Calculated properties

r2SCAN+rVV10 gives the monoclinic Pt6Si5 (001)/monoclinic LaVO4 (010) interface a closest atomic contact across the interface of 1.70 angstrom and an interface dipole of 1.04 eV.
r2SCAN+rVV10 predicts that Fd-3m ScNi2(100) on P-421m BaS3(001) has a closest atomic contact across the interface of 2.32 angstrom and an interface dipole of -1.01 eV.